Calculated properties

SG4 run on Y2Si2CN6 (Immm, orthorhombic) (remark: doubtful: it includes the strain energy of another functional's geometry) finished: Y2C3N6–Y2Si3N6 mixing energy (C2/m endmembers as reference) = 236.2 meV atom⁻¹